## Nb₄MoRu₃ (Pmmm, #47)
r²SCAN results
states at the Fermi level per eV per atom of its element (Nb 4d): 0.98
states at the Fermi level per eV per atom of its element (Mo 4d): 0.26
states at the Fermi level per eV per atom of its element (Ru 4d): 0.81

## SrRh₂Sn₂ (P4/nmm, #129), recoil-free γ-ray resonance absorption by tin-119
r²SCAN results
mean isomer shift against CaSnO3 or SnO2: 1.73 mm/s